At the r²SCAN with half a core hole level, an O atom (neighbours In at 2.08 Å (which has 5 O), In at 2.09 Å (5 O), In at 2.24 Å (6 O); 2.63 Å from the defect) at an O vacancy (charge +2; the missing O was bonded to 2 In and 1 Ga; nearest metals Ga at 2.1 Å, In at 2.3 Å, In at 2.4 Å, In at 3.4 Å and In at 3.6 Å) in amorphous In-Ga oxide (In:Ga = 2:1) (1 eV broadening, energy scale calibrated to ZnO's measured peak) (remark: not checked against measurements; a learned potential made the glass) shows a X-ray absorption cross-section σ at O K-edge peak 1 of 4 of 1.09 Mb, a maximum cross-section σ<sub>max</sub> of O K-edge absorption peak 2 of 4 of 0.93 Mb, an O K-edge XANES peak cross-section (peak 3 of 4) of 0.43 Mb and a maximum cross-section of the 4th of 4 peaks in the O K-edge absorption spectrum of 0.43 Mb.
At the LAK with a full core hole on r²SCAN geometries level, an O atom (neighbours Ga at 1.88 Å (which has 5 O), Ga at 1.89 Å (5 O), Ga at 1.98 Å (4 O); 2.93 Å from the defect) at an O vacancy (charge 0; the missing O was bonded to 3 Ga; nearest metals Ga at 1.4 Å, Ga at 1.7 Å, Ga at 2.8 Å, Ga at 3.1 Å and Ga at 3.3 Å) in a-In-Ga-O (cation ratio In:Ga = 1:5) (broadening width 1 eV, energies corrected to reproduce the experimental peak in ZnO) (remark: not checked against measurements; a learned potential made the glass; includes a lasting rearrangement of the glass) shows a X-ray absorption cross-section σ at O K-edge peak 1 of 4 of 0.80 Mb, a maximum cross-section σ<sub>max</sub> of O K-edge absorption peak 2 of 4 of 0.63 Mb, an O K-edge XANES peak cross-section (peak 3 of 4) of 0.85 Mb and a maximum cross-section of the 4th of 4 peaks in the O K-edge absorption spectrum of 0.89 Mb.
According to r²SCAN with half a core hole, an O atom (neighbours Zn at 1.94 Å (which has 4 O), In at 2.04 Å (5 O), In at 2.05 Å (5 O); 3.08 Å from the defect) at an O vacancy (charge 0; the missing O was bonded to 2 In and 1 Zn; nearest metals Zn at 1.7 Å, In at 1.9 Å, In at 2.1 Å, In at 3.3 Å and Zn at 3.5 Å) in non-crystalline In–Ga–Zn oxide with [In]:[Ga]:[Zn] = 2:1:3 (broadening width 1 eV, energies corrected to reproduce the experimental peak in ZnO) (remark: not checked against measurements; a learned potential made the glass; it may ionize in a larger cell) has a X-ray absorption cross-section σ at O K-edge peak 1 of 3 of 0.67 Mb, a maximum cross-section σ<sub>max</sub> of O K-edge absorption peak 2 of 3 of 0.63 Mb and an O K-edge XANES peak cross-section (peak 3 of 3) of 1.05 Mb.
According to r²SCAN with half a core hole, an O atom (neighbours Ga at 1.84 Å (which has 4 O), Ga at 2.01 Å (4 O), Zn at 2.05 Å (5 O), Ga at 2.23 Å (5 O); 2.58 Å from the defect) at an O vacancy (charge +2; the missing O was bonded to 3 Ga; nearest metals Ga at 2.1 Å, Ga at 2.6 Å, Ga at 2.7 Å, Ga at 2.9 Å and Ga at 3.8 Å) in a-Ga-Zn-O (cation ratio Ga:Zn = 5:1) (broadening width 1 eV, energies corrected to reproduce the experimental peak in ZnO) (remark: not checked against measurements; a learned potential made the glass; includes a lasting rearrangement of the glass) has a X-ray absorption cross-section σ at O K-edge peak 1 of 3 of 1.06 Mb, a maximum cross-section σ<sub>max</sub> of O K-edge absorption peak 2 of 3 of 1.00 Mb and an O K-edge XANES peak cross-section (peak 3 of 3) of 0.94 Mb.
According to LAK with a full core hole on r²SCAN geometries, an O atom (of a hydroxyl; neighbours Ga at 1.86 Å (which has 5 O), In at 2.11 Å (6 O); H at 1.015 Å; 1.01 Å from the defect) at interstitial H (charge +1; as a hydroxyl; nearest metals Ga at 2.3 Å, In at 2.7 Å, In at 2.7 Å, In at 2.9 Å and In at 2.9 Å) in non-crystalline In–Ga–Zn oxide with [In]:[Ga]:[Zn] = 3:1:2 (broadening width 1 eV, energies corrected to reproduce the experimental peak in ZnO) (remark: not checked against measurements; a learned potential made the glass; includes a lasting rearrangement of the glass) has a σ<sub>abs</sub> at the only O K-edge peak of 1.20 Mb.
At the LAK with a full core hole on r²SCAN geometries level, an O atom (of a hydroxyl; neighbours Zn at 1.93 Å (which has 5 O), In at 2.08 Å (6 O); H at 0.996 Å; 1.0 Å from the defect) at interstitial H (charge +1; as a hydroxyl; nearest metals In at 2.6 Å, In at 2.6 Å, Zn at 2.7 Å, In at 2.8 Å and In at 3.3 Å) in non-crystalline In–Ga–Zn oxide with [In]:[Ga]:[Zn] = 10:1:1 (broadening width 1 eV, energies corrected to reproduce the experimental peak in ZnO) (remark: not checked against measurements; a learned potential made the glass) shows a X-ray absorption cross-section σ at O K-edge peak 1 of 3 of 0.84 Mb, a maximum cross-section σ<sub>max</sub> of O K-edge absorption peak 2 of 3 of 0.91 Mb and an O K-edge XANES peak cross-section (peak 3 of 3) of 0.82 Mb.
According to LAK with a full core hole on r²SCAN geometries, an O atom (neighbours In at 2.22 Å (which has 6 O), In at 2.22 Å (5 O), In at 2.25 Å (6 O), In at 2.29 Å (5 O); 2.43 Å from the defect) at an O vacancy (charge +2; the missing O was bonded to 3 In; nearest metals In at 2.3 Å, In at 2.4 Å, In at 2.4 Å, In at 3.2 Å and In at 3.5 Å) in a-In-Zn-O (cation ratio In:Zn = 5:1) (broadening width 1 eV, energies corrected to reproduce the experimental peak in ZnO) (remark: not checked against measurements; a learned potential made the glass) has a X-ray absorption cross-section σ at O K-edge peak 1 of 3 of 1.22 Mb, a maximum cross-section σ<sub>max</sub> of O K-edge absorption peak 2 of 3 of 0.57 Mb and an O K-edge XANES peak cross-section (peak 3 of 3) of 0.62 Mb.
At the r²SCAN with a full core hole level, an O atom (neighbours In at 2.10 Å (which has 6 O), In at 2.18 Å (5 O), In at 2.21 Å (5 O), In at 2.24 Å (6 O)) in In<sub>2</sub>O<sub>3</sub> in the amorphous state (no defects, quench #7, broadening = 1 eV, energy calibrated to expt. ZnO peak) (remark: not checked against measurements; a learned potential made the glass) shows a X-ray absorption cross-section σ at O K-edge peak 1 of 3 of 1.04 Mb, a maximum cross-section σ<sub>max</sub> of O K-edge absorption peak 2 of 3 of 0.71 Mb and an O K-edge XANES peak cross-section (peak 3 of 3) of 0.43 Mb.
According to r²SCAN with half a core hole, an O atom (neighbours Zn at 1.92 Å (which has 4 O), In at 2.06 Å (5 O), In at 2.18 Å (5 O), In at 2.59 Å (4 O); 3.6 Å from the defect) at an O vacancy (charge 0; the missing O was bonded to 2 In, 1 Ga and 1 Zn; nearest metals In at 1.7 Å, In at 1.9 Å, Zn at 2.6 Å, Ga at 3.2 Å and Ga at 3.3 Å) in amorphous In-Ga-Zn oxide (In:Ga:Zn = 5:1:3) (1 eV broadening, energy scale calibrated to ZnO's measured peak) (remark: not checked against measurements; a learned potential made the glass) has a X-ray absorption cross-section σ at O K-edge peak 1 of 4 of 0.91 Mb, a maximum cross-section σ<sub>max</sub> of O K-edge absorption peak 2 of 4 of 0.73 Mb, an O K-edge XANES peak cross-section (peak 3 of 4) of 0.86 Mb and a maximum cross-section of the 4th of 4 peaks in the O K-edge absorption spectrum of 0.44 Mb.
According to r²SCAN with a full core hole, an O atom (neighbours Zn at 1.92 Å (which has 4 O), In at 2.07 Å (4 O), In at 2.12 Å (4 O); 1.87 Å from the defect) at an O vacancy (charge +2; the missing O was bonded to 1 In, 1 Ga and 1 Zn; nearest metals Zn at 1.8 Å, In at 2.3 Å, Ga at 2.5 Å, Ga at 3.5 Å and In at 4.0 Å) in low-density a-InGaZnO<sub>4</sub> (ρ = 5.24 g/cm³) (broadening width 1 eV, energies corrected to reproduce the experimental peak in ZnO) (remark: not checked against measurements; a learned potential made the glass; includes a lasting rearrangement of the glass) has a X-ray absorption cross-section σ at O K-edge peak 1 of 3 of 1.13 Mb, a maximum cross-section σ<sub>max</sub> of O K-edge absorption peak 2 of 3 of 0.80 Mb and an O K-edge XANES peak cross-section (peak 3 of 3) of 0.47 Mb.
According to r²SCAN with half a core hole, an O atom (neighbours Ga at 1.88 Å (which has 4 O), Ga at 1.90 Å (4 O), Ga at 1.94 Å (4 O)) in a-Ga-Zn-O (cation ratio Ga:Zn = 2:1) (no defects, quench #6, broadening = 1 eV, energy calibrated to expt. ZnO peak) (remark: not checked against measurements; a learned potential made the glass) has a σ<sub>abs</sub> at the only O K-edge peak of 1.50 Mb.
According to r²SCAN with a full core hole, an O atom (of a hydroxyl; neighbours Ga at 2.10 Å (which has 5 O), In at 2.19 Å (6 O), In at 2.28 Å (6 O); H at 0.975 Å; 0.98 Å from the defect) at interstitial H (charge +1; as a hydroxyl; nearest metals In at 2.5 Å, Ga at 2.7 Å, In at 2.7 Å, In at 2.8 Å and Ga at 2.9 Å) in a-In-Ga-O (cation ratio In:Ga = 1:1) (broadening width 1 eV, energies corrected to reproduce the experimental peak in ZnO) (remark: not checked against measurements; a learned potential made the glass) has a σ<sub>abs</sub> at the only O K-edge peak of 1.21 Mb.
According to r²SCAN with a full core hole, an O atom (neighbours In at 2.02 Å (which has 5 O), In at 2.06 Å (5 O), In at 2.10 Å (6 O)) in amorphous In-Ga-Zn oxide (In:Ga:Zn = 3:2:1) (defect-free, quenched sample 7, 1 eV broadening, energy scale calibrated to ZnO's measured peak) (remark: not checked against measurements; a learned potential made the glass) has a X-ray absorption cross-section σ at O K-edge peak 1 of 3 of 0.89 Mb, a maximum cross-section σ<sub>max</sub> of O K-edge absorption peak 2 of 3 of 0.95 Mb and an O K-edge XANES peak cross-section (peak 3 of 3) of 0.40 Mb.
According to r²SCAN with half a core hole, an O atom (neighbours Zn at 1.95 Å (which has 3 O), Zn at 1.96 Å (4 O), Zn at 1.98 Å (5 O), Zn at 1.99 Å (4 O); 2.65 Å from the defect) at an O vacancy (charge 0; the missing O was bonded to 1 Ga and 3 Zn; nearest metals Zn at 1.4 Å, Ga at 1.7 Å, Zn at 1.9 Å, Zn at 2.4 Å and Zn at 3.4 Å) in a-Ga-Zn-O (cation ratio Ga:Zn = 1:2) (broadening width 1 eV, energies corrected to reproduce the experimental peak in ZnO) (remark: not checked against measurements; a learned potential made the glass) has a X-ray absorption cross-section σ at O K-edge peak 1 of 3 of 0.76 Mb, a maximum cross-section σ<sub>max</sub> of O K-edge absorption peak 2 of 3 of 1.22 Mb and an O K-edge XANES peak cross-section (peak 3 of 3) of 0.60 Mb.
According to r²SCAN with half a core hole, an O atom (neighbours Zn at 2.09 Å (which has 5 O), In at 2.13 Å (5 O), In at 2.18 Å (6 O), In at 2.19 Å (6 O)) in a-In-Zn-O (cation ratio In:Zn = 2:1) (no defects, quench no. 3, restructured to lower energy, spectral broadening 1 eV, energy calibration based on the experimental peak position of ZnO) (remark: not checked against measurements; a learned potential made the glass) has a X-ray absorption cross-section σ at O K-edge peak 1 of 3 of 0.87 Mb, a maximum cross-section σ<sub>max</sub> of O K-edge absorption peak 2 of 3 of 0.99 Mb and an O K-edge XANES peak cross-section (peak 3 of 3) of 0.39 Mb.
According to r²SCAN with a full core hole, an O atom (neighbours Zn at 1.92 Å (which has 3 O), Zn at 1.96 Å (4 O), Zn at 2.03 Å (4 O), Zn at 2.06 Å (5 O); 2.75 Å from the defect) at an O vacancy (charge +2; the missing O was bonded to 1 In and 3 Zn; nearest metals In at 2.3 Å, Zn at 2.4 Å, Zn at 2.5 Å, Zn at 2.7 Å and Zn at 3.3 Å) in amorphous In-Zn oxide (In:Zn = 1:2) (1 eV broadening, energy scale calibrated to ZnO's measured peak) (remark: not checked against measurements; a learned potential made the glass) has a X-ray absorption cross-section σ at O K-edge peak 1 of 2 of 1.11 Mb and a maximum cross-section σ<sub>max</sub> of O K-edge absorption peak 2 of 2 of 0.58 Mb.